When Bi3SbP4S4 (P1) is calculated with r²SCAN+rVV10, the formation enthalpy is -0.12 eV/atom. We ran rVV10 on a sheet of YGaI (P-3m1) (1 layer) and found that its cleavage energy is 0.31 J/m².